DFT results

r2SCAN+rVV10 gives RbAgZrSeS2 in P21/m a valence-band separation E_v1 − E_v2 of 0.58 eV. r²SCAN gives hexagonal Ca₂NI in P6₃/mmc a valence-band separation E_v1 − E_v2 of 0.00 eV. r2SCAN+rVV10 predicts that monoclinic CaSrRb₂Br₆ in P2₁/c has a valence-band separation E_v1 − E_v2 of 0.00 eV. r²SCAN gives Ti2Pt2GaBi in I-42d a valence-band separation E_v1 − E_v2 of 0.00 eV. r²SCAN gives triclinic KHSeO₃ in P1̄ a valence-band separation E_v1 − E_v2 of 0.55 eV. r2SCAN+rVV10 predicts that trigonal K₃HCl₂ in P3̄m1 has a valence-band separation E_v1 − E_v2 of 1.99 eV. r2SCAN+rVV10 gives triclinic C₂₄H₂₂O₄ in P1̄ a valence-band separation E_v1 − E_v2 of 0.07 eV. r²SCAN gives Li4PbGeO6 in C2 a valence-band separation E_v1 − E_v2 of 0.03 eV. r2SCAN+rVV10 predicts that orthorhombic InAgSe₂ has a valence-band separation E_v1 − E_v2 of 0.02 eV. r2SCAN+rVV10 predicts that C5H8N2S in Cmcm has a valence-band separation E_v1 − E_v2 of 0.37 eV. r2SCAN+rVV10 gives C25H28O4 in P1 a valence-band separation E_v1 − E_v2 of 0.07 eV. r2SCAN+rVV10 predicts that monoclinic C₁₃H₁₅N₃O₃ in Cc has a valence-band separation E_v1 − E_v2 of 0.00 eV. r2SCAN+rVV10 predicts that trigonal DyCsGeBr₆ in P312 has a valence-band separation E_v1 − E_v2 of 0.92 eV. r²SCAN predicts that tetragonal Ca₃Rb₄F₁₀ in I4/mmm has a valence-band separation E_v1 − E_v2 of 0.00 eV. r2SCAN+rVV10 gives Cs3Cd2InBr8 in P-3m1 a valence-band separation E_v1 − E_v2 of 1.53 eV. r2SCAN+rVV10 predicts that CaPb2Cl6 in P42/mnm has a valence-band separation E_v1 − E_v2 of 0.31 eV. r²SCAN predicts that K2In2B2P4O16(OH)2 in P-1 has a valence-band separation E_v1 − E_v2 of 0.02 eV. r²SCAN predicts that aragonite-type SrCO₃ has a valence-band separation E_v1 − E_v2 of 0.00 eV. r2SCAN+rVV10 gives monoclinic CeCs₂Cl₈ in C2/m a valence-band separation E_v1 − E_v2 of 0.00 eV. r²SCAN gives monoclinic Bi₄B₆O₁₅ in C2/c a valence-band separation E_v1 − E_v2 of 0.00 eV. r2SCAN+rVV10 predicts that triclinic C₃H₇O₂N in P1̄ has a valence-band separation E_v1 − E_v2 of 0.03 eV. r2SCAN+rVV10 gives rhombohedral GaScTl₂Cl₆ in R3̄ a valence-band separation E_v1 − E_v2 of 0.85 eV. r2SCAN+rVV10 gives orthorhombic CaAgNaCl₄ in Imma a valence-band separation E_v1 − E_v2 of 0.00 eV. r2SCAN+rVV10 gives orthorhombic Y₂LiKSe₄ in Cmcm a valence-band separation E_v1 − E_v2 of 0.00 eV.